1. ordered Sn$_{0.375}$Si$_{0.125}$Ge$_{0.5}$ in #8, neutral missing tin atom ($\mathrm{v_{Sn}}$) (site 3 of 3), 32-atom host supercell, chemical potentials taken from the elemental phases: WC (remark: doubtful: it includes the strain energy of another functional's geometry) defect formation energy 1.43 eV
2. post-perovskite CaIrO$_3$: GGA-PBE density of states within about 0.4 eV of the Fermi level 0.484 states/eV per atom, spin polarisation near the Fermi level -14.98 %, largest spin moment on one atom 0.383 μB
3. RbKGeF$_6$(11$\bar{2}$0) slab in #156, thickness t = 8.8 Å: GGA-PBE electron affinity 2.70 eV
4. CuAl4 in C2/m, (001) surface, 17.8 Å film: PBE+D3 density of states within about 0.2 eV of the Fermi level 0.346 states/eV per atom
5. TaTi$_2$SnSe$_8$ in #10, neutral interstitial lithium ($\mathrm{Li_{i}}$), 24-atom host supercell, chemical potentials taken from the elemental phases: SevenNet-0 (machine-learned potential) (remark: doubtful: it includes the strain energy of another functional's geometry) defect formation energy -1.51 eV
6. TiIn(110) slab in #123, thickness t = 6.3 Å: GGA-PBE (remark: doubtful: it includes the strain energy of another functional's geometry) surface energy 1.18 J/m2
7. TiMoSi in #46, aluminum substitutional on silicon ($\mathrm{Al_{Si}}$), 1 out of 8: r²SCAN density of states within about 0.4 eV of the Fermi level 0.710 states/eV per atom
8. Ca$_2$Au$_2$Pb(100) slab in #127, thickness t = 4.0 Å: GGA-PBEsol mean distance to the nearest neighbour 2.943 Å, distance between the film's outermost nuclei 2.187 Å, shortest distance between two atoms 2.910 Å